Calculations on Zr2Ni4Al3 (#64) with r2SCAN meta-GGA yield an optical dielectric constant (real part, 633 nm) of -3.3 and an absorptive part ε_2 of the complex permittivity for 633 nm light of 21.
Calculations on PdCu2 (C2/m) with r2SCAN meta-GGA yield an optical dielectric constant (real part, 633 nm) of -10 and an absorptive part ε_2 of the complex permittivity for 633 nm light of 17.